1. monocation [Y(C6H6O7)(H2O)5]⁺ in water solution, square antiprismatic, singlet, ligand bound by 1 alcohol OH and 2 carboxyl O, protonated at carboxyl O and coordinated alcohol O; ligand, in any protonation state: citrate: B3LYP-D4/C-PCM with no outer waters bond length from Y to the ligand's carboxyl O 2.300 Å, bond length from Y to the ligand's alcohol OH 2.384 Å, shortest bond length from Y to water 2.398 Å, longest bond length from Y to water 2.439 Å